Calculated properties

r2SCAN+rVV10 run on bare a-Al₂O₃, reaction SiMe3(NMe2) → SiMe3* + NMe2* (dissociative adsorption), slab area 1.11 nm² per cell (remark: one patch of a glass that a learned potential made; charges from the smooth valence density) finished: Bader charge of the reacting O atom at the transition state = -1.65 e, Bader charge of the reacting Al atom at the transition state = 2.46 e, Bader charge of the reacting Si atom at the transition state = 2.87 e, Bader charge of the reacting N atom at the transition state = -1.52 e
r2SCAN+rVV10 run on polar o-phase (Pca21) ZrO₂ (100) film with 6 layers of metal ions and vacuum on both sides, top and bottom surfaces each with 2 adsorbed NH₃ per 26 Å² cell, polar direction c (remark: not checked against measurements) finished: change from the bulk in the spacing between cation layers 1 and 2 (counted from the surface, mean of both faces) = 2.8 %, change from the bulk in the spacing between cation layers 2 and 3 (counted from the surface, mean of both faces) = 1.0 %, change from the bulk in the spacing between cation layers 3 and 4 (counted from the surface, mean of both faces) = 0.6 %
DD-PBE0 run on substitutional F at the O site in a-InGaZnO with In:Ga:Zn = 1:2:1, O site, pre-defect bonds to Ga of 1.82/1.85/2.09 Å, EF = EC, vs. ½F₂ and ½O₂ (remark: a learned potential made the glass; not checked against measurements; one site in one model) finished: formation energy (charge +1) = -0.14 eV
HSE06-D3//r2SCAN+rVV10 run on aniline adsorbed on bare Ge(100), with buckled dimers (p(2×2)), molecular adsorption, coverage 0.78 nm⁻² (remark: the same calculation in r2SCAN+rVV10 missed its lab check) finished: adsorption energy (negative if bound) = -1.42 eV
PBE0-D3(BJ)//ωB97X-D3(BJ) run on electron-induced fragmentation of a free Se(SH) molecule into a singly charged selenium cation, neutral SH and 2 outgoing electrons (remark: not checked against measurements) finished: thermochemical threshold energy at 0 K = 12.56 eV
r2SCAN+rVV10//rev-vdW-DF2 run on CC(C)O/Mo(110) (remark: the same calculation in rev-vdW-DF2 missed its lab check; some starts fell apart, so it may be short-lived) finished: formation energy (against CH4(g), H2O(g) and H2(g)) = 3.90 eV
rev-vdW-DF2 run on otherwise H-saturated Si(110) surface, band of the bend of SiH bonded to Ge and two Si (2 modes per cell) at the reacting site before the step Cl* + H* → HCl(g) (at two bonded surface atoms (Ge-Cl and Ge-H)), supercell cross-section 1.3 nm² finished: harmonic wavenumber (intensity-weighted mean) = 601 cm-1
HSE06 run on gallium(III) nitride (GaN), interstitial Li atom, charge-state-specific ground-state geometry (remark: not checked against measurements) finished: lowest principal value of the elastic dipole (positive if it expands the crystal) (charge +1, Fermi level at the valence band top) = 4.3 eV, middle principal value of the elastic dipole (positive if it expands the crystal) (charge +1, Fermi level at the valence band top) = 7.1 eV, highest principal value of the elastic dipole (positive if it expands the crystal) (charge +1, Fermi level at the valence band top) = 7.1 eV
LDA run on 5-layer stack of BN in Ab Ba Ac Cb Bc stacking, stacking sequence read from the bottom up, capital letters denote anions (remark: not checked against measurements) finished: mean electrostatic potential at layer 2's atoms minus layer 1's (from the bottom) = 19.6 mV, mean electrostatic potential at layer 3's atoms minus layer 2's (from the bottom) = 145.4 mV, mean electrostatic potential at layer 4's atoms minus layer 3's (from the bottom) = 145.3 mV, mean electrostatic potential at layer 5's atoms minus layer 4's (from the bottom) = -12.8 mV
B2GP-PLYP-D3(BJ)//ωB97X-D3(BJ) run on gaseous SiCl3(O2CH), name: trichloro(formato)silane (remark: not checked against measurements) finished: vertical ionization energy = 11.54 eV, adiabatic ionization energy = 10.70 eV, adiabatic electron affinity = 0.72 eV, anion vertical detachment energy = 3.10 eV
rev-vdW-DF2 run on COH_ad → OH_ad + Cad step on the Si-terminated IrSi(011) slab (bulk cell with b < a < c) finished: C-O distance in the transition state (breaking bond) = 1.75 Å, magnitude of the transition state's imaginary frequency (rigid slab) = 358 cm-1, net Bader charge on the adsorbate in the transition state = -0.72 e, zero-point correction to the forward barrier = -0.08 eV
r2SCAN run on amorphous In-Ga-Zn oxide (In:Ga:Zn = 2:1:3), O atom (bonded to 2 In and 2 Zn; to 1 In and 3 Zn without the defect; 2.97 Å from the defect) at an O vacancy holding one H (charge -1; as H on metal; the missing O was bonded to 1 In and 2 Zn; nearest metals Zn at 1.9 Å, Zn at 2.2 Å, In at 2.4 Å, In at 2.8 Å and Zn at 3.1 Å) (remark: not checked against measurements; a learned potential made the glass; it may ionize in a larger cell; metals trap two of the electrons, and in HSE06 such forms are almost never as stable as charge +1; without the cell's charged background, about 0.2 eV higher per unit of positive charge; with the core hole its sign may differ) finished: initial-state O 1s binding-energy shift (relative to its element's mean in the defect-free film) = -0.53 eV, initial-state O 1s binding-energy shift (relative to the same atom without the defect) = 0.49 eV